Calculations on a sheet of ScNbSe4 [P2/m] (2 layers) with rev-vdW-DF2 yield a DOS within ~0.2 eV of EF of 0.170 states/eV per atom. With DFT-PBE, we obtain for a (010)-oriented surface of Lu2InAl2As [Amm2, No. 38] (4.2 Å thick film) a DOS within ~0.2 eV of EF of 0.635 states/eV per atom. Calculations on a (110)-oriented surface of HfZrNbN3 [I4mm, No. 107] (4.5 Å thick film) with DFT-PBEsol yield a DOS within ~0.2 eV of EF of 0.447 states/eV per atom. Calculations on a (001)-oriented surface of rocksalt MnO (6.5 Å thick film) with DFT-PBEsol (remark: not the ground state) yield a DOS within ~0.2 eV of EF of 0.371 states/eV per atom, a spin polarization near the Fermi level of 17.05 % and a maximum site-projected spin moment of 4.264 μB.